Computed values

Crystal & Space group & System & Functional & Remark & Result \\
\hline
zinc-blende ZnSe & F-43m & Ge on Se's site, in the growth that favours it most, with chemical potentials relative to the elements of 0 eV for Ge and -1.7 eV for Se & r2SCAN with HSE06 band edges & an unsure finite-size correction; not checked against measurements & formation energy with Fermi level at valence band top (charge +4) 0.99 eV \\
wurtzite cadmium sulfide & - & Ca_Cd, dopant-favourable growth limit, (Δμ_Ca, Δμ_Cd) = (-3.37, 0) eV with respect to the elements & r2SCAN+rVV10 with HSE06 band edges & not checked against measurements & formation energy with Fermi level at valence band top (charge +2) 1.64 eV; formation energy with Fermi level at valence band top (charge 0) 0.82 eV; formation energy with Fermi level in mid gap 0.82 eV \\
B-Nb2O5 & C2/c & Y on Nb's site, in the growth that favours it most, with chemical potentials relative to the elements of -9.03 eV for Y and -7.36 eV for Nb & r2SCAN with HSE06 band edges & not checked against measurements & formation energy with Fermi level at valence band top (charge 0) 3.75 eV \\
galena (lead sulfide) & - & Li_Pb, dopant-favourable growth limit, (Δμ_Li, Δμ_Pb) = (-2.27, -1.34) eV with respect to the elements & r2SCAN+rVV10 with HSE06 band edges + a hydrogenic model with r2SCAN's band mass & not checked against measurements & formation energy with Fermi level at valence band top (charge 0) 0.31 eV \\